{"compound": "L11 CuPt (10-10) surface", "space_group": "R-3m, No. 166", "system": "6.3 Å slab", "method": "DFT (PBE)", "nearest-neighbor distance averaged over all atoms [Å]": 2.597, "vertical distance between the film's topmost and bottommost nuclei [Å]": 5.290, "separation of the closest pair of atoms [Å]": 2.551}
{"compound": "wurtzite beryllium telluride (11-20) surface", "system": "8.0 Å slab", "method": "DFT (PBE)", "nearest-neighbor distance averaged over all atoms [Å]": 2.392, "vertical distance between the film's topmost and bottommost nuclei [Å]": 6.272, "separation of the closest pair of atoms [Å]": 2.364}